Computed values

CoNi3Cu8 (Pm-3m, no. 221)
functional: DFT (PBEsol)
theoretical band gap: 0.00 eV

anti-CdI2-type dititanium oxide, at 2 GPa
functional: DFT (PBEsol)
density of states within about 0.2 eV of the Fermi level: 0.359 states/eV per atom
mean Fermi velocity: 3.683 10⁵ m/s
Drude plasma energy (mean over directions): 3.647 eV
Drude plasma energy (in the basal plane): 2.986 eV
Drude plasma energy (along c): 4.698 eV
resistivity times mean free path, ρλ (mean over directions): 16.20 10⁻¹⁶ Ω m²